Task: estimate the r2SCAN result for Mo on C's site in C (Fd-3m) (charge +1, 1 unpaired electron) (remark: rough, as its electronic state depends on the k-points).
Answer: molybdenum–carbon distance for the 3 closest carbon neighbors 1.85 Å, Mo–C bond-stretching stiffness for each of the 3 C atoms closest to Mo 31.7 eV/Å², interatomic distance r(Mo–C) to the 4th closest C atom 1.87 Å and spring constant along the line from molybdenum to the 4th closest carbon atom 30.1 eV/Å²

Q: What does r2SCAN give for Mo on Si's site in 4H-SiC (P63mc) (4H polytype, quasi-cubic (k) Si site, neutral, 2 unpaired electrons)?
A: The molybdenum–carbon distance for the 3 closest carbon neighbors is 2.03 Å, the Mo–C bond-stretching stiffness for each of the 3 C atoms closest to Mo is 12.7 eV/Å², the interatomic distance r(Mo–C) to the 4th closest C atom is 2.07 Å and the spring constant along the line from molybdenum to the 4th closest carbon atom is 10.3 eV/Å².